First-principles data

1. low-density a-InGaZnO$_{4}$ model with ρ = 4.75 g·cm⁻³, In atom (neighbours O at 2.06, 2.07, 2.18, 2.22 and 2.27 Å; nearest metal Ga at 3.07 Å; 5.11 Å from the defect) at an O vacancy (charge +1; the missing O was bonded to 1 In, 2 Ga and 1 Zn; nearest metals Ga at 1.9 Å, Ga at 2.1 Å, In at 2.3 Å, Zn at 2.5 Å and Ga at 2.9 Å): LAK on r2SCAN geometries (remark: a learned potential made the glass; this form is never the stable one in HSE06) s-orbital spin population in the atom's PAW sphere 0.005 electrons, p-orbital spin population in the atom's PAW sphere 0.001 electrons, d-projected spin population within the atomic PAW sphere 0.001 electrons